Computed values

| Crystal | Symmetry | System | Theory | Remark | Result |
|---|---|---|---|---|---|
| Ti3W2Al11 | P4mm | -1.6% uniaxial strain along [110] | PBEsol | - | volume 15.0 A^3/atom |
| Al3 As5 In3 P1 | No. 8 | uniaxial strain ε = -4.5% along [001] | PET-MAD-S 1.6 (machine-learned potential) | - | volume 24.5 A^3/atom |
| W3MoO12 | I4mm | - | HSE06@PBE | - | theoretical minimum direct band gap 1.995 eV |
| gallium telluride | No. 221 | - | WC | - | mean carrier speed at the Fermi energy 8.581 10⁵ m/s |
| Cd1 Hg1 Se1 Te1 | No. 160 | uniaxial strain ε = +1% along [0001] | Stillinger-Weber (force field) | - | strain energy 0.585 meV per atom; longitudinal stress in uniaxial tension (+) or compression (−) 0.608 GPa |
| Fe2SeTe | P4/nmm | +3% uniaxial strain along [110] | PBE+D3(BJ) | - | density of states N(E) averaged over approximately E_F ± 0.2 eV 0.749 states/eV per atom; DOS spin polarization near E_F 19.63 %; maximum atom-resolved spin moment 1.886 μ_B; strain energy 6.871 meV per atom; longitudinal stress in uniaxial tension (+) or compression (−) 3.769 GPa |
| Al3 C3 Sc1 | No. 194 | - | CHGNet 0.3.0 (machine-learned potential) | without LO-TO splitting | top zone-centre optical mode 705 1/cm |
| Ge1 Pt2 Si1 Ti2 | No. 160 | (0001) biaxial strain, ε = +0.8% | PBE | - | electron effective mass m* 0.57 m₀ |